r²SCAN+rVV10 gives the reaction O-H* + O-Hf(NEtMe)3* → (O)2Hf(NEtMe)2* + HNEtMe (later ligand exchange; following O-H* + Hf(NEtMe)4 → O-Hf(NEtMe)3* + HNEtMe; the grafted Hf is bonded to two O of the surface) on amorphous InGaZnO$_4$ with a surface OH concentration of 6.9 per nm² (surface cell area 1.16 nm²) (remark: this method missed its lab check on barriers; a higher saddle may lie on the way; may be largely strain; one patch of a glass that a learned potential made; other bonds change too) an overall energy barrier including desorption (largest rise from any state to a later one) of 2.41 eV.
HSE06-D3(BJ)//r²SCAN+rVV10 gives the etch step *Hf + *OH + HCl(g) + H2O(g) → *Hf-Cl + H2O(g) + H2O(g) (HCl turning OH into H2O, with H2O as the proton's relay) on hydroxylated m-HfO$_2$($\bar{1}$11) (2.3 terminal OH/nm², 2.3 bridging OH/nm², 2.3 H$_2$O/nm²) (surface unit cell of 1.31 nm²) (remark: not checked against measurements; no saddle was found; the barrier from the intact adsorbed state is unknown) an overall barrier including desorption (largest rise from any state to a later one) of 1.51 eV.
rev-vdW-DF2//r²SCAN+rVV10 predicts that the etch step (*Ge)2(*SiF)GeF → the surface without it + GeF2(g) (GeF2 leaving, with its neighbour's F) on Si$_{0.5}$Ge$_{0.5}$(100)-(2×1), with one F on each dimer atom (surface unit cell of 1.22 nm²) (remark: r2SCAN+rVV10 missed its lab check on barriers; for the first to leave a perfect terrace; one random arrangement of the alloy) has an overall barrier including desorption (largest rise from any state to a later one) of 3.57 eV.
r²SCAN+rVV10 on rescaled rev-vdW-DF2 geometries predicts that outdiffusion of carbon at the CoSi$_2$(111) surface with Si termination (C_sub → C_ads at 2.0 atoms nm⁻², minimum-energy sites, subsurface site taken within the first 2.58 Å) (remark: not checked against measurements; the thin clean slab is slightly more stable with its upper planes slid) has an overall activation energy (no ZPE) of 0.29 eV.
BEEF-vdW on rescaled rev-vdW-DF2 geometries predicts that C in-diffusion at Si-terminated IrSi(011) (axes b < a < c, 1.3 C atoms/nm², from its most stable site on the surface to that up to 2.15 Å deep) (remark: not checked against measurements) has an overall activation energy (no ZPE) of 1.59 eV.
RPBE//r²SCAN+rVV10 predicts that the etch step *MoOCl + *Cl → MoOCl2(g) (the Mo is an adatom, and takes Cl from the terrace) on Mo(110) with 5.4 Cl/nm² on the terrace (surface unit cell of 1.12 nm²) (remark: not checked against measurements; the open-shell product is less sure) has an overall barrier including desorption (largest rise from any state to a later one) of 2.63 eV.
RPBE//r²SCAN+rVV10 gives the ligand transfer F* + Hhfac → hfac* + HF, which hands hfac to a top In atom (originally bonded to 6 F) on InF$_3$(01$\bar{1}$2) surface (surface unit cell of 1.17 nm²) (remark: r2SCAN+rVV10 missed its lab check on barriers; the product has a lower form) an overall barrier including desorption (largest rise from any state to a later one) of 1.29 eV.
HSE06-D3(BJ)//r²SCAN+rVV10 with a CCSD(T) cluster correction gives the etch step (*Si)SiI3 + H(g) → *Si• + SiHI3(g) (H• breaking the last Si-Si back bond) on Si(111) with one H on each top Si atom (surface unit cell of 1.15 nm²) (remark: this method missed its lab check on barriers; no saddle was found; semilocal DFT tends to lower or remove radicals' barriers; the barrier from the intact adsorbed state is unknown) an overall barrier including desorption (largest rise from any state to a later one) of 0.59 eV.